Simulation summary

Calculations on the (010) surface of B-type Sc2O3 (C2/m) (ending in Sc2O3 over Sc2O3, from the bulk band edges) with DFT-HSE06 yield an ionization potential (IP) of 6.00 eV.
Calculations on Mg vacancy in MgZrIrIn (F-43m) (in the growth that favours it most) with r²SCAN with HSE06 band edges (remark: further charges may be stable) yield a defect formation energy of the -2 charge state for EF at the valence band edge of 0.61 eV.
With DFT-r2SCAN, we obtain for a (001)-oriented scheelite-type YVO4 surface (terminated by 2 O over YV, from the bulk band edges) an electron affinity of 4.39 eV.
With DFT-HSE06, we obtain for a Ni-on-Sb antisite in lapieite (CuNiSbS3) (remark: further charges may be stable) a (−/0) charge transition level above the VBM of 0.23 eV and a (−/0) charge transition level below the CBM of 1.19 eV.